Compound, Space group, Case, Method, Remark, Smallest silicon–silicon separation at maximum stress between atoms that were neighbours at zero strain [Å], Longest Si–Si bond length at peak stress (bonds as defined in the unstrained crystal) [Å], Shortest interatomic distance d(Ti–Si) at the highest stress for pairs that were neighbours before straining [Å], d_max(Ti–Si) at peak stress over pairs that are neighbors at zero strain [Å]
TiSi2, Fddd, "C54 structure, axes b < a < c, in compression along [010], other stresses relaxed", r2SCAN, past the first instability in r2SCAN, 2.48, 2.89, 2.49, 2.87